DFT results

BaAg6Se4 (I4/mmm, No. 139) / r²SCAN (remark: has imaginary modes) / lowest phonon frequency ω_min (imaginary shown as negative): -25 cm⁻¹